Calculated properties

r2SCAN shifted to the HSE06 gap gives Ba$_2$NpO$_2$N$_2$ [I4/mmm] a calculated absorption edge offset above E$_g$ of 0.00 eV, an absorption threshold for vertical transitions at α = 10 μm⁻¹ of 2.77 eV, a direct-transition absorption coefficient α(589 nm) of 8.5 per μm and an ideal solar cell efficiency η (thickness L = 0.5 μm, direct absorption) of 31.2 %.
DFT (r2SCAN) gives ZrVAl intermetallic [P4mm] a volume-normalised absorption cross-section of a small spherical particle in water over 400–700 nm of 12 μm²/μm³ and a volume-normalised absorption cross-section of a small spherical particle in water over 700–1350 nm of 4.3 μm²/μm³.
DFT (r2SCAN) gives silver lead copper fluoride (Ag$_2$PbCuF$_8$) [P$\bar{1}$] an enthalpy of formation of -1.73 eV/atom.
DFT (r2SCAN) gives SrCuAu$_4$Sn$_2$ intermetallic [R$\bar{3}$m] an interband part of Im ε(ω) at a photon energy of 3 eV of 12 and an interband part of Im ε(ω) at a photon energy of 5 eV of 4.5.
DFT (r2SCAN) predicts that Y2MgGa2 [P4/mbm] has a zz component of the Y electric-field-gradient tensor in its principal axis system of -5.77 ×10²¹ V/m², an Y quadrupolar asymmetry parameter η$_Q$ of 0.77, a zz component of the Mg electric-field-gradient tensor in its principal axis system of 0.52 ×10²¹ V/m², a Mg quadrupolar asymmetry parameter η$_Q$ of 0.00, a modulus of the magnesium nuclear quadrupole coupling e²Qq/h of 2.51 MHz and a highest Mg NQR frequency of 0.753 MHz.
r2SCAN+rVV10 predicts that potassium barium cerium bromide (K$_2$BaCeBr$_8$) [Pmmm] has an enthalpy of formation of -1.99 eV/atom.
DFT (r2SCAN) gives CaYPtCu intermetallic [Amm2] a mean atoms-in-molecules (AIM) basin volume for Ca of 14.3 Å^3, a mean atoms-in-molecules (AIM) basin volume for Y of 17.3 Å^3, a mean atoms-in-molecules (AIM) basin volume for Pt of 32.8 Å^3 and a mean atoms-in-molecules (AIM) basin volume for Cu of 25.4 Å^3.
DFT (r2SCAN) predicts that Ag7Zn3Ga2 [Fmmm] (remark: metallic, and in good metals electrons carry most of the heat) has a K/G of 5.10, a longitudinal wave speed c$_L$ of 3.64 km s⁻¹, a S-wave velocity V$_S$ of 1.43 km s⁻¹, an average sound speed v$_{avg}$ of 1.63 km s⁻¹, a Debye temp. of 191 K and a glass limit of κ$_{lat}$ of 0.56 W/(m·K).
DFT (r2SCAN) predicts that Mg$_4$Pd$_2$Ag intermetallic [R$\bar{3}$m] has an elastic shear modulus of 28.4 GPa, a Young's modulus of elasticity of 75.4 GPa, a transverse contraction ratio of 0.33, a D$_{calc}$ of 5.44 g/cm³, a bulk modulus of 72.8 GPa and a universal elastic anisotropy index of 0.06.
r2SCAN+rVV10 predicts that Rb6HgS4 [P63mc] has an E(VB) − E(VB−1) of 0.00 eV.
r2SCAN shifted to the HSE06 gap predicts that CaCuO2 [C2/m] has a n(0) of 1.98, an optical permittivity ε$_{opt}$ of 3.91, a n at 589 nm of 2.03, a static electronic birefringence of 0.258, an optical anisotropy Δn (589 nm) of 0.306 and an Abbe value of 22.
r2SCAN shifted to the HSE06 gap gives K$_2$Cr$_2$HAsO$_{10}$ [P3$_2$] a n(0) of 1.80, an optical permittivity ε$_{opt}$ of 3.23, a n at 589 nm of 1.84, a static electronic birefringence of 0.049, an optical anisotropy Δn (589 nm) of 0.053 and an Abbe value of 23.